An O atom (bonded to 2 In and 2 Zn at 1.93 to 2.14 Å) in amorphous In-Ga-Zn oxide (In:Ga:Zn = 3:1:2) (defect-free, quenched sample 5) was studied in HSE06 on r2SCAN geometries (remark: such values missed their lab check; a learned potential made the glass), where its C_Q (e²qQ/h) of ¹⁷O equals 2.27 MHz. SiH4 on beta-Si3N4 (0001) having 6.0 NH2/nm² plus 6.0 NH/nm² (coverage 0.67 per nm², intact) was studied in CCSD(T)-corrected RPA+rSE//r2SCAN+rVV10 (remark: not checked against measurements), where its binding energy to the surface (negative if bound) equals -0.20 eV.